Simulation summary

At the DFT-HSE06 level, the (Mn_Ga–Cd_Ga) defect complex in GaN (charge +1, spin 1, about Cs symmetry, nucleus: Mn with 4 N at 1.74 to 1.83 Å, part of the defect and with the most spin) (remark: transition-metal guests' couplings missed their lab check; the orbital term is left out, and may be large) shows a lowest-magnitude ⁵⁵Mn principal HFCC Aii of -41.7 MHz, an intermediate-magnitude principal value of the ⁵⁵Mn hyperfine tensor of -71.5 MHz, a ⁵⁵Mn hyperfine matrix eigenvalue with the largest absolute value of -102 MHz and a ⁵⁵Mn A_iso (core-polarisation contribution) of -272 MHz.